a free-standing (111) film of 4 cation layers cut from polar orthorhombic (Pca21) Hf0.5Zr0.5O2, polar axis c, Hf and Zr in alternate planes, bare; HSE06 on r²SCAN+rVV10 geometries (remark: not checked against measurements; includes the effect of the field from its faces' net charge); slab energy in excess of the bulk crystal divided by the total area of both surfaces 1.265 J m-2; excess energy over the monoclinic bulk crystal (space group P21/c) 514.6 meV per cation
substrate-free ZrO2 film with a thickness of 5 cation layers, cut parallel to the (111) plane of the polar Pca21 crystal, polar axis c, with 1 H2O taken up on each face per 46 Å² cell; LDA on r²SCAN+rVV10 geometries (remark: not checked against measurements; includes the effect of the field from its faces' net charge; it may have no barrier to the lower form; only metastable); slab energy in excess of the bulk crystal and free H2O at 0 K, divided by the total area of both surfaces 0.848 J m-2; E − E_ref (ref.: bulk monoclinic P21/c with isolated H2O at 0 K) 282.2 meV per cation
substrate-free HfO2 film with a thickness of 8 cation layers, cut parallel to the (101) plane of the polar Pca21 crystal, polar axis c, at -3% biaxial strain, bare, faces named by its polarization as cut; LDA on r²SCAN+rVV10 geometries (remark: not checked against measurements; the film left that phase as it relaxed, and what it became depends on the search); (E_slab − N·E_bulk)/(2A), with E_bulk at the same strain as the slab 2.212 J m-2; formation energy from unstrained monoclinic (P21/c) bulk 682.4 meV per cation; vacuum level difference between the polar faces (positive minus negative) 0.00 eV